## monoclinic HfO2(-111) fluorinated to 18.3 F atoms/nm², surface F atom (bonded to Hf; 0.5 Å below the adsorbate-free surface's top heavy atom) beside intact adsorbed SiH2(NHtBu)2, at a coverage of 0.76/nm²
r2SCAN on r2SCAN+rVV10 geometries results
remark: the surface is metastable, as it has a lower form; a bond of the surface opens
Bader charge of F (ground state): -0.68 e
Bader charge of F (with the core hole, counting its charge): 0.04 e